SiCl3I/Mo5Si3(110) (Si-terminated) | optB88-vdW//rev-vdW-DF2 (remark: the same calculation in rev-vdW-DF2 missed its lab check on binding energies) | Gibbs adsorption energy within the harmonic approximation at 200 °C and 10 Pa: 0.57 eV | Gibbs adsorption energy within the harmonic approximation at 300 °C and 10 Pa: 0.82 eV | Gibbs adsorption energy within the harmonic approximation at 400 °C and 10 Pa: 1.07 eV
Al(C2H5)2(hfac) adsorbed on Al/Cu-terminated θ-CuAl2(101), hfac: hexafluoroacetylacetonate | optB88-vdW//rev-vdW-DF2 (remark: the same calculation in rev-vdW-DF2 missed its lab check on binding energies) | Gibbs adsorption energy within the harmonic approximation at 200 °C and 10 Pa: -0.48 eV | Gibbs adsorption energy within the harmonic approximation at 300 °C and 10 Pa: -0.15 eV | Gibbs adsorption energy within the harmonic approximation at 400 °C and 10 Pa: 0.18 eV
Al(CH₃CH(CH₂)CH₃)2(EtCp) adsorbed at the Al/Ru termination of RuAl(110) | rev-vdW-DF2 (remark: this method missed its lab check on binding energies; an adsorbate's ring lies on the surface, and has nearly left its metal; some starts fell apart, so it may be short-lived) | Gibbs adsorption energy within the harmonic approximation at 200 °C and 10 Pa: -1.96 eV | Gibbs adsorption energy within the harmonic approximation at 300 °C and 10 Pa: -1.60 eV | Gibbs adsorption energy within the harmonic approximation at 400 °C and 10 Pa: -1.24 eV
atomic I adsorbed on Pt(111) | rev-vdW-DF2 (remark: this method missed its lab check on binding energies) | Gibbs adsorption energy within the harmonic approximation at 200 °C and 10 Pa: -1.97 eV | Gibbs adsorption energy within the harmonic approximation at 300 °C and 10 Pa: -1.76 eV | Gibbs adsorption energy within the harmonic approximation at 400 °C and 10 Pa: -1.55 eV
AlI3 adsorbate on D0₂₃-type ZrAl3(110), Al termination | rev-vdW-DF2 (remark: this method missed its lab check on binding energies; some starts fell apart, so it may be short-lived) | Gibbs adsorption energy within the harmonic approximation at 200 °C and 10 Pa: -1.22 eV | Gibbs adsorption energy within the harmonic approximation at 300 °C and 10 Pa: -0.95 eV | Gibbs adsorption energy within the harmonic approximation at 400 °C and 10 Pa: -0.69 eV